Calculations on Au substituting for Pd in Y2PdGa [P21/m] (1 in 8) with DFT-PBEsol yield an energy of substitution of 0.00 eV.

Calculations on Ga at the Sn position in SnH2F2 [P2_1, #4] (site fraction 1/6) with DFT-PBEsol (remark: doubtful: it includes the strain energy of another functional's geometry) yield an energy of substitution of 1.20 eV.

With PET-OMat-S (machine-learned potential), we obtain for Co substituting for Ir in B2 IrAl [Pm-3m] (1 in 16) an energy of substitution of 0.66 eV.

With DFT (r2SCAN), we obtain for Cr at the Zr position in ZrNi2Si2 [I4/mmm, #139] (site fraction 1/5) an energy of substitution of 3.09 eV.

Calculations on Au substituting for Cu (site 3 of 3) in ScHf2Cu9 [C2/m] (1 in 27) with DFT (r2SCAN) yield an energy of substitution of -0.25 eV.

Calculations on Sb substituting for Nb in NbIr [P4/mmm] (1 in 16) with DFT (r2SCAN) yield an energy of substitution of 1.04 eV.

Calculations on Bi at the Ba position (10-fold site) in Ba3SiO5 (tribarium silicate) [I4/mcm, #140] (site fraction 1/12) with MACE-MPA-0 (machine-learned potential) yield an energy of substitution of 4.51 eV.

Calculations on Cd at the Tl position in TlO4Br [Pnma, #62] (site fraction 1/4) with DFT (r2SCAN) (remark: doubtful) yield an energy of substitution of 0.98 eV.

With MACE-MPA-0 (machine-learned potential), we obtain for Se at the Sb position in a sheet of GeSbTe3 (site fraction 1/8) an energy of substitution of 1.06 eV.

With optB88-vdW, we obtain for In at the Nb position in A15 Nb3Te (site fraction 1/24) (remark: doubtful: it includes the strain energy of another functional's geometry) an energy of substitution of 2.01 eV.

With OFR2, we obtain for Sn substituting for Al (next to 10 Al and 3 Co) in Co2Al5 [P63/mmc] (1 in 20) (remark: doubtful: it includes the strain energy of another functional's geometry) an energy of substitution of 1.19 eV.

With DFT (LDA), we obtain for Cr at the Si position in tetragonal silicon disulfide [I-42d, #122] (site fraction 1/8) an energy of substitution of 2.06 eV.

With HSE06+D3(BJ), we obtain for As at the Te position (next to 1 Sn, 1 Ti and 1 Zr) in Zr2TiSnTe8 [P2/m, #10] (site fraction 1/16) an energy of substitution of 1.02 eV.

Calculations on La at the Np position in NpNi2 [C2/m, #12] (site fraction 1/12) with PET-OMat-S (machine-learned potential) (remark: doubtful) yield an energy of substitution of -0.10 eV.

With DFT (LDA), we obtain for I at the Te position in Hg3Te2Cl2 [I2_13, #199] (site fraction 1/8) (remark: doubtful: it includes the strain energy of another functional's geometry) an energy of substitution of 0.27 eV.

Calculations on Mg at the Pd position (site 2 of 2) in D022 NbPd3 (site fraction 1/27) with PET-MAD-S 1.6 (machine-learned potential) yield an energy of substitution of 0.64 eV.

Calculations on Sn at the Ge position (6-fold site) in Al6Ge5 [R-3c, #167] (site fraction 1/20) with DFT (r2SCAN) yield an energy of substitution of 0.49 eV.

Calculations on N at the S position (site 4 of 5) in W3MoS5Te3 [Pm, #6] (site fraction 1/10) with HSE06+D3(BJ) (remark: doubtful: it includes the strain energy of another functional's geometry) yield an energy of substitution of 1.81 eV.

Calculations on Y substituting for La (next to 4 Pd and 8 Si) in La2PdSi3 [Fmmm] (1 in 8) with DFT-PBEsol yield an energy of substitution of 0.03 eV.

Calculations on Si substituting for B (site 3 of 3) in AlB6N7 [C2] (1 in 24) with MS1 (remark: doubtful: it includes the strain energy of another functional's geometry) yield an energy of substitution of 4.22 eV.

Calculations on Sc substituting for Cr (12-fold site) in Cr [Pm-3n] (1 in 32) with PET-OMat-S (machine-learned potential) yield an energy of substitution of 2.38 eV.

With DFT (r2SCAN), we obtain for In at the Mn position in Heusler MnCo2Si [Fm-3m, #225] (site fraction 1/8) an energy of substitution of 2.71 eV.

Calculations on Sb substituting for As (site 2 of 2) in Ba2GeAs2 [P21/c] (1 in 16) with DFT-PBEsol yield an energy of substitution of 0.35 eV.

With SevenNet-0 (machine-learned potential), we obtain for Sn substituting for Ir in NbIr3 [Pm-3m] (1 in 24) an energy of substitution of 1.09 eV.

With DFT-PBEsol, we obtain for Ca substituting for La in Ba3Mg4La [P4/mmm] (1 in 4) an energy of substitution of 0.01 eV.

With DFT-PBEsol, we obtain for Ge at the Ga position (site 2 of 2) in Ga3Al2As5 [I-4m2, #119] (site fraction 1/9) an energy of substitution of 1.41 eV.

Calculations on Nb at the La position in double perovskite MgLa2GeO6 (site fraction 1/8) with DFT-PBEsol yield an energy of substitution of 6.16 eV.

With hybrid DFT (HSE06), we obtain for Rh substituting for In in hexagonal InGaO3 [P63/mmc] (1 in 6) an energy of substitution of 1.71 eV.

Calculations on Si at the P position (site 2 of 4) in In2GaP2As [Cm, #8] (site fraction 1/12) with PET-MAD-S 1.6 (machine-learned potential) yield an energy of substitution of 1.67 eV.

With DFT (r2SCAN), we obtain for Bi at the Ge position in Pt2Ge [I4/mmm, #139] (site fraction 1/8) an energy of substitution of 1.78 eV.

With MACE-MPA-0 (machine-learned potential), we obtain for Ge substituting for In (next to 2 N) in In4N3As [Pmm2] (1 in 16) an energy of substitution of 0.27 eV.

Calculations on Ba at the K position in K2Sc2As2O [I4/mmm, #139] (site fraction 1/10) with DFT-PBEsol yield an energy of substitution of -1.30 eV.